Er2Ti2O5S2 (I4/mmm) by r2SCAN (remark: 4f levels left out) → computed band-gap energy 1.01 eV [experimental value: band gap 1.94 eV]
Ni2GeO4 (Fd-3m) by Boltzmann equation in r2SCAN+U (remark: without scattering by spins) → κ_L,max/κ_L,min at 300 K from the r²SCAN+U phonon BTE 1.00, lattice thermal conductivity along the least conductive direction at 300 K (BTE, r2SCAN+U) 37.18 W m⁻¹ K⁻¹, isotropically averaged lattice contribution to the thermal conductivity at 300 K (DFT+U, r2SCAN functional) 37.2 W m⁻¹ K⁻¹